ωB97M-V/SMD//B3LYP-D4 gives the aqueous oxidation of the Cd-Te bond of Cd(OH)(H2O)2-TeH (a cluster model of CdTe) by Br2 (3 further explicit waters, etchant at 1 mol/L, multistep oxidation) (remark: this method missed its lab check; rough, as its top isn't a saddle; the metal has fewer neighbors than in many solids, so may react far more easily than its film; the metal may hold too few waters; ωB97M-V's barriers on metals are below measured ones) a Gibbs free energy of activation ΔG‡ at 25 °C for the greatest climb from the reactants or any previously reached minimum of 11.8 kJ/mol and a log10 k (Eyring, per bond, k in s⁻¹, 25 °C, 1 M etchant) of 10.7.

G0W0@r2SCAN + r2SCAN relaxation energies predicts that a Ta_C center in orthorhombic Si2CN4 [Aea2, No. 41] (remark: spin-orbit coupling matters here, and is left out; less sure for a partly filled d or f shell; an unsure finite-size correction; the carriers may be the host's own; a charge may not be stable; the host's gap may be too narrow; not converged with the cell's size; not checked against measurements) has a (-2/-3) CTL above the VBM of 5.01 eV.